Calculated properties

Compound; Symmetry; System; Functional; Remark; ΔE_sub [eV]
Mg5Ag6Al; C2/m; Sn substituting for Mg (site 3 of 3), 1 in 10; PET-OMat-S (machine-learned potential); -; 0.54
TaSnSe2; P-6m2, no. 187; Sb-on-Sn substitution (Sb(Sn)), 1 in 9; HSE06; doubtful; 0.21
HfTi4NbN6; P3m1; Bi substituting for Ti (site 1 of 4), 1 in 16; r2SCAN; doubtful: the cells may differ in a second way, such as a distortion that only some of them made, so their differences needn't come from the stated change; 9.17
PtTe; R-3m, no. 166; Mo-on-Pt substitution (Mo(Pt)), 1 in 14; rVV10; -; 1.39
Ga4Al2PAs5; R3, no. 146; Se-on-As substitution (Se(As)) (site 2 of 3), 1 in 20; PBEsol+D3(BJ); doubtful: it includes the strain energy of another functional's geometry; 0.30
layered hexagonal MgMoN2; -; Er-on-Mo substitution (Er(Mo)), 1 in 8; MACE-MPA-0 (machine-learned potential); -; -0.72
CV2; P-3m1, no. 164; Zr-on-vanadium substitution (Zr(V)), 1 in 18; MACE-MPA-0 (machine-learned potential); -; 0.59
ReO3-type ScF3; -; H-on-F substitution (H(F)), 1 in 24; r2SCAN; -; 5.36
Ti2ZnN; P63/mmc, no. 194; Mg-on-Ti substitution (Mg(Ti)), 1 in 16; HSE06; doubtful: it includes the strain energy of another functional's geometry; 1.77
zinc-blende BeTe; -; Si-on-Te substitution (Si(Te)), 1 in 27; PBEsol; doubtful; 3.52
Rb2KAs; P63/mmc, no. 194; P-on-As substitution (P(As)), 1 in 8; PBEsol; -; 0.41
In4Ga3N7; Cm, no. 8; S-on-N substitution (S(N)) (site 6 of 7), 1 in 21; HSE06; -; 0.47
ordered AgCd0.5Zn1.5GaS4; P1, no. 1; Ge-on-Ga substitution (Ge(Ga)) (site 2 of 2), 1 in 4; HSE06; -; 2.35
D019 Fe3Ga; -; Co-on-Fe substitution (Co(Fe)), 1 in 18; r2SCAN; -; -0.18
La3Ga3Al8; Immm, no. 71; Hg-on-Ga substitution (Hg(Ga)) (10-fold site), 1 in 9; r2SCAN; doubtful: it includes the strain energy of another functional's geometry; 0.16
Al2AsSb; Cm; Se substituting for Sb (site 1 of 3), 1 in 8; HSE06; -; -1.39
HfNi4Al3; R-3m, no. 166; Ge-on-Al substitution (Ge(Al)) (8-fold site), 1 in 12; r2SCAN; -; 1.26
PtS; P42/mmc, no. 131; B-on-Pt substitution (B(Pt)), 1 in 16; PBEsol; doubtful: it includes the strain energy of another functional's geometry; 2.27
MgNiP; P63/mmc, no. 194; Te-on-P substitution (Te(P)), 1 in 8; AM05; -; 1.12
La5In3O; Fmmm, no. 69; Sn-on-In substitution (Sn(In)) (9-fold site), 1 in 12; HSE06; -; -0.78
La3TiSb5; P63/mcm; Ga substituting for Sb (8-fold site), 1 in 20; PBEsol; -; 1.12
Fe2Co; P-3m1, no. 164; Ni-on-Co substitution (Ni(Co)), 1 in 9; MACE-MPA-0 (machine-learned potential); -; 0.24
wurtzite GaP; P63mc; Li substituting for Ga, 1 in 18; BEEF-vdW; doubtful; 1.63
T′-La2CuO4; I4/mmm; Si substituting for Cu, 1 in 5; MACE-MPA-0 (machine-learned potential); doubtful; -5.25
ZrSe3; P21/m, no. 11; Ti-on-Se substitution (Ti(Se)) (site 3 of 3), 1 in 24; HSE06+D3(BJ); doubtful; 2.84
anti-K2NiF4-type Ca4Bi2O; -; S-on-O substitution (S(O)), 1 in 5; HSE06; doubtful: it includes the strain energy of another functional's geometry; 1.98
ordered InP0.375As0.625; P3m1, no. 156; Hg-on-In substitution (Hg(In)) (site 3 of 8), 1 in 24; r2SCAN+D4; doubtful: it includes the strain energy of another functional's geometry; 1.56
Ba2LaCu3O7; P4mm, no. 99; Br-on-O substitution (Br(O)) (site 3 of 4), 1 in 28; r2SCAN+D4; doubtful; 2.92
A15 Ta3Au; Pm-3n; Pt substituting for Au, 1 in 8; SG4; doubtful: it includes the strain energy of another functional's geometry; -1.42
ordered GaTe0.5S0.5; -; Zn-on-Ga substitution (Zn(Ga)) (next to 1 Ga and 3 Te) in a sheet, 1 in 18; MACE-MPA-0 (machine-learned potential); -; 0.47
LN-type ZnTiO3; -; Cu-on-Zn substitution (Cu(Zn)), 1 in 8; r2SCAN; -; 2.16
TaCuAl6; P4/mmm, no. 123; Zn-on-Cu substitution (Zn(Cu)), 1 in 4; HSE06; -; 0.37